DFT results

Pt3Ti in No. 221, antiphase domain boundary on (001), displacement vector 1/2[110] by DFT (r2SCAN) (remark: this method missed its lab check) => fault energy -24.1 mJ/m²
gas-phase dissociation GaMeF2 → GaF2 + CH3 by B2GP-PLYP-D3(BJ)//ωB97X-D3(BJ) (remark: not checked against measurements) => bond dissociation energy at 0 K 3.28 eV
amorphous InGaZnO_x (In/Ga/Zn molar ratio 1/3/6), Zn atom (neighbours O at 1.90, 1.97 and 1.98 Å; nearest metal Ga at 2.79 Å; 1.99 Å from the defect) at an O vacancy (charge +1; the missing O was bonded to 1 Ga and 3 Zn; nearest metals Ga at 1.6 Å, Zn at 2.0 Å, Zn at 2.0 Å, Zn at 2.6 Å and Zn at 3.5 Å) by DFT (r2SCAN) (remark: a learned potential made the glass; this form is never the stable one in HSE06) => net s spin on the atom (in its PAW sphere) 0.018 electrons, net p spin on the atom (in its PAW sphere) 0.031 electrons, net d spin on the atom (in its PAW sphere) 0.025 electrons
gaseous [AlMe2Cl]2, name: chlorodimethylaluminium dimer by B2GP-PLYP-D3(BJ)//ωB97X-D3(BJ) => vertical ionization energy 9.53 eV, adiabatic ionization energy 8.84 eV
CFC(O)CCO(ads) → CFCO(ads) + CCO(ads) on Cu(111) by rev-vdW-DF2 (remark: this method missed its lab check) => activation barrier from the adsorbed reactant 0.59 eV
gas-phase reaction Hf(NMe2)4(PMe3) → Hf(NMe2)4 + PMe3 by ωB97M(2)//PBE0-D3(BJ) (remark: not checked against measurements) => bond dissociation enthalpy at 298 K 50.2 kJ/mol
Al3Sc in Pm-3m, S migration by the interstitial mechanism, under 1 bar each of H2S and H2, as if the solution stayed dilute and no compound formed by r2SCAN+rVV10 + harmonic transition-state theory on rescaled r2SCAN geometries and vibrations (remark: not checked against measurements) => log10 of the permeability in atoms/(m s) (100 °C) -20.7, log10 of the permeability in atoms/(m s) (400 °C) -2.6, log10 of the permeability in atoms/(m s) (800 °C) 5.9
decomposition of adsorbed SiHN(C(CH3)(NCH3))(CH3) to adsorbed SiN(C(CH3)(NCH3))(CH3) and adsorbed H over the Ni/Si-terminated (111) surface of NiSi by rev-vdW-DF2 (remark: not checked against measurements; the surface itself rearranges) => reaction energy (each species adsorbed separately) -0.70 eV
single Rh adatom on Rh(111) with 25% of the surface-layer atoms replaced by W by DFT-PBEsol (remark: the added element's arrangement is assumed) => distance to the nearest W atom (at its lowest site) 2.29 Å, height above the clean surface's outermost atom (at its lowest site) 1.81 Å, Bader charge (at its lowest site) -0.20 e, magnitude of its Hirshfeld spin moment (at its lowest site) 0.00 μB
Mg-Ta co-doped wurtzite AlN with 16.7% Mg and 8.33% Ta on the cation sites, (0001)-oriented film at 0% biaxial strain, single Al36Mg8Ta4N48 special quasirandom structure, lowest unconstrained polarization-switching path found for 48 formula units by DFT-PBEsol (remark: not checked against measurements) => switching barrier 79.5 meV per formula unit
bare Ir(111) facet, reaction Br* + H* → HBr (ligand's removal by adsorbed hydrogen; following HBr → Br* + H*), 1.02 nm² simulation cell by r2SCAN+rVV10 => zero-point correction to the activation barrier -0.06 eV, zero-point correction to the reaction energy (to the separated products) -0.05 eV
Si-Si bond breaking in SiH2(OH)-Si(SiH3)(GeH3)2 (cluster model of SiGe, etchant: HF, solvent: water), 3 additional explicit water molecules, 1 M etchant, associative mechanism by ωB97M-V/SMD//B3LYP-D4 (remark: this method missed its lab check; in ωB97M-V/SMD it lies below a neighboring minimum, so is no barrier from that side) => Gibbs energy of the third transition state relative to the separated reactants (H transfer, 25 °C) 44.5 kJ/mol